First-principles data

Q: What does r2SCAN+rVV10 give for bis(2,4-dimethylpentadienyl)ruthenium adsorbed on amorphous TiO₂ with 4.1 OH/nm² (supercell area of 1.46 nm²) (remark: one patch of a glass that a learned potential made)?
A: The closest approach of the molecule's Ru to any surface H atom is 2.64 angstrom and the net QTAIM (Bader) charge of the adsorbed species is 0.09 e.

Q: What does r2SCAN+rVV10 give for (1-ethyl-1,4-cyclohexadiene)(ethylbenzene)ruthenium adsorbed on amorphous SiO₂ with 4.1 OH/nm² (supercell area of 1.45 nm²) (remark: one patch of a glass that a learned potential made; the reference surface relaxed to a lower form; the slab has a lower form)?
A: The closest approach of the molecule's Ru to any surface H atom is 2.38 angstrom, the percentage elongation of the most stretched Ru-C bond of the adsorbate is 5 % and the net QTAIM (Bader) charge of the adsorbed species is 0.13 e.